{"formula": "Si(001)-2×1 with all other surface sites capped by H", "case": "band of the antisymmetric N-H stretch of NH2 bonded to Ge (one mode per cell) at the reacting site after the step NH3(g) → NH2* + H* (at the two atoms of one dimer (bare Ge and bare Ge)), 2.4 nm² cell", "xc": "r2SCAN+rVV10", "remark": "not checked against measurements; this method's intensities are noisy on Si and Ge, and weak ones by twofold or more; the product may have lower forms", "infrared intensity per cell for polarization perpendicular to the surface [km/mol]": 0.1}
{"formula": "Ru(0001) with no preadsorbed species", "case": "band of the Ru-N stretch of NH2 bonded to N and Ru (mixed with the skeletal bend at NH bonded to N and two Ru; one mode per cell) at the reacting site after the step N2H4 → NHNH2* + H* (N2H4 dissociates at a bond to H), 1.0 nm² cell", "xc": "PBEsol", "remark": "not checked against measurements; the product may have lower forms", "infrared intensity per cell for polarization perpendicular to the surface [km/mol]": 0.4}
{"formula": "SiO2(101) (α-cristobalite, 4.9 single silanols/nm²)", "case": "band of the rock of SiH3 bonded to O (2 modes per cell) at the reacting site after the step Hf-O-H* + SiH3(NiPr2) → Hf-O-SiH3* + HNiPr2 (earlier: HfCl4 binds at O-H and loses Cl as HCl, then H2O replaces the grafted group's Cl with OH, releasing HCl (three times)), 1.6 nm² cell", "xc": "r2SCAN+rVV10", "remark": "not checked against measurements; the product may have lower forms", "infrared intensity per cell for polarization perpendicular to the surface [km/mol]": 27}
{"formula": "Si0.5Ge0.5(100)-(2×1), with one H on each dimer atom", "case": "band of the rock of CH3 bonded to Si (mixed with the antisymmetric Si-C stretch of CH3 bonded to Si; the 3rd highest in wavenumber of 3 such; 3 modes per cell) at the reacting site after the step Si-H* + SiMe3(NMe2) → Si-SiMe3* + HNMe2, 1.2 nm² cell", "xc": "PBEsol", "remark": "not checked against measurements; one random arrangement of the alloy; the product may have lower forms; rough, from few k-points", "sum of the two in-plane components of the infrared intensity per cell [km/mol]": 17}
{"formula": "hydroxylated wurtzite ZnO(0001) (5.6 bridging OH/nm²)", "case": "band of the Mo-O stretch of OH bonded to Mo and Zn (mixed with the skeletal bend at Zn bonded to four O; bend of OH bonded to three Zn; one mode per cell) at the reacting site after the step O-H* + MoO2Cl2 → O-MoO2Cl* + HCl, 1.1 nm² cell", "xc": "r2SCAN+rVV10", "remark": "not checked against measurements; the slab has an unscreened polarization field; the product may have lower forms", "infrared intensity per cell for polarization perpendicular to the surface [km/mol]": 0.0}
{"formula": "fluorinated MgO(111), with 13.1 bridging F per nm²", "case": "band of the antisymmetric Mg-F stretch of F bonded to three Mg (mixed with the motion of the slab's own bonds; 15 modes per cell), 0.9 nm² cell", "xc": "r2SCAN+rVV10", "remark": "not checked against measurements", "infrared intensity per cell for polarization perpendicular to the surface [km/mol]": 0.0}
{"formula": "AlN(10-10), with one NH2 on each top Al and one H on each top N", "case": "band of the bend of NH bonded to three Al (the higher in wavenumber of 2 such; one mode per cell) at the reacting site before the step N-H* + MoO2Cl2 → N-MoO2Cl* + HCl, 0.9 nm² cell", "xc": "rev-vdW-DF2", "remark": "not checked against measurements", "infrared intensity per cell for polarization perpendicular to the surface [km/mol]": 0.0}
{"formula": "β-Si3N4(0001) with 6.0 NH2 and 6.0 NH per nm²", "case": "band of the antisymmetric N-H stretch of hydrogen-bonded NH2 bonded to Si (the lower in wavenumber of 2 such; 3 modes per cell) at the reacting site after the step N-MoF5* + NH3 → N-MoF4(NH2)* + HF (earlier: MoF6 binds at N-H and loses F as HF; one surface proton had also moved), 1.5 nm² cell", "xc": "r2SCAN+rVV10", "remark": "not checked against measurements; the product may have lower forms", "infrared intensity per cell for polarization perpendicular to the surface [km/mol]": 31}
{"formula": "hydroxyl-terminated hexagonal La2O3(0001) with a surface OH density of 10.0 nm⁻²", "case": "band of the O-H stretch of hydrogen-bonded OH bonded to three La (one mode per cell), 1.2 nm² cell", "xc": "r2SCAN+rVV10", "remark": "not checked against measurements; one of several forms of this termination", "infrared intensity per cell for polarization perpendicular to the surface [km/mol]": 15}
{"formula": "clean Si0.75Ge0.25(001)-2×1", "case": "band of the bend of SiH bonded to Ge and two Si (2 modes per cell) at the reacting site after the step SiH2Cl2(g) → SiHCl2* + H* (at the two atoms of one dimer (bare Si and bare Si)), 2.4 nm² cell", "xc": "PBEsol", "remark": "not checked against measurements; the product may have lower forms; rough, from few k-points", "sum of the two in-plane components of the infrared intensity per cell [km/mol]": 550}
{"formula": "otherwise hydrogen-covered germanium (110) face", "case": "band of the antisymmetric Si-H stretch of SiH3 bonded to Si (one mode per cell) at the reacting site after the step Si2H6(g) → Si2H5* + H* (at two bonded surface atoms (bare Ge and bare Ge)), 1.4 nm² cell", "xc": "rev-vdW-DF2", "remark": "not checked against measurements; the product may have lower forms", "infrared intensity per cell for polarization perpendicular to the surface [km/mol]": 1.1}
{"formula": "fluorinated α-Al2O3(0001), with 5.1 terminal F and 5.1 bridging F per nm²", "case": "band of the Al-F stretch of F bonded to Al (mixed with the motion of the slab's own bonds; 7 modes per cell), 1.4 nm² cell", "xc": "PBEsol", "remark": "not checked against measurements", "infrared intensity per cell for polarization perpendicular to the surface [km/mol]": 480}
{"formula": "otherwise clean GaN(10-10)", "case": "band of the Ga-H stretch of GaH bonded to three N (one mode per cell) at the reacting site before the step H* + H* → H2(g) (at two bonded surface atoms (Ga-H and N-H)), 1.3 nm² cell", "xc": "PBEsol", "remark": "not checked against measurements; rough, from few k-points", "sum of the two in-plane components of the infrared intensity per cell [km/mol]": 15}
{"formula": "Co(0001), with a full layer of H in fcc hollows", "case": "band of the in-plane vibration of H bonded to three Co (mixed with the up-and-down vibration of H bonded to three Co; the highest in wavenumber of 4 such; 6 modes per cell), 0.8 nm² cell", "xc": "rev-vdW-DF2", "remark": "not checked against measurements", "infrared intensity per cell for polarization perpendicular to the surface [km/mol]": 0.0}
{"formula": "4H-SiC(11-20) surface with all other sites capped by H", "case": "band of the bend of SiH bonded to three C (6 modes per cell) at the reacting site before the step SiH4(g) → SiH3* + H* (at two bonded surface atoms (bare Si and bare C)), 1.1 nm² cell", "xc": "PBEsol", "remark": "not checked against measurements; less sure, as it couples to atoms that were held; rough, from few k-points", "sum of the two in-plane components of the infrared intensity per cell [km/mol]": 1800}
{"formula": "hydroxylated monoclinic HfO2(-111), with 2.3 terminal OH and 2.3 bridging OH per nm²", "case": "band of the O-H stretch of hydrogen-bonded OH bonded to two Hf (the 2nd highest in wavenumber of 3 such; one mode per cell) at the reacting site after the step (O)2HfCl2* + H2O → (O)2HfCl(OH)* + HCl (earlier: HfCl4 binds at O-H and loses Cl as HCl, then the grafted group loses Cl as HCl to another O-H), 1.3 nm² cell", "xc": "PBEsol", "remark": "not checked against measurements; the product may have lower forms", "infrared intensity per cell for polarization perpendicular to the surface [km/mol]": 30}
{"formula": "zinc-blende ZnS(110) slab bearing two intact H2S, one SH and one H for every three surface Zn atoms", "case": "band of the S-H stretch of SH2 bonded to Zn (the 4th highest in wavenumber of 6 such; one mode per cell), 1.2 nm² cell", "xc": "PBEsol", "remark": "not checked against measurements", "infrared intensity per cell for polarization perpendicular to the surface [km/mol]": 2.6}
{"formula": "bare GaAs(110)", "case": "band of the Ga-Cl stretch of Cl bonded to Ga (one mode per cell) at the reacting site after the step HfCl4 → HfCl3* + Cl*, 1.4 nm² cell", "xc": "PBEsol", "remark": "not checked against measurements; the product may have lower forms", "infrared intensity per cell for polarization perpendicular to the surface [km/mol]": 4.3}
{"formula": "hydroxylated (-111) face of monoclinic-phase ZrO2 with singly coordinated OH at 2.3 nm⁻², bridging OH at 2.3 nm⁻² and molecular H2O at 2.3 nm⁻²", "case": "band of the wag of OH2 bonded to Zr (mixed with the rock of OH2 bonded to Zr; 3 modes per cell), 1.3 nm² cell", "xc": "r2SCAN+rVV10", "remark": "not checked against measurements", "infrared intensity per cell for polarization perpendicular to the surface [km/mol]": 210}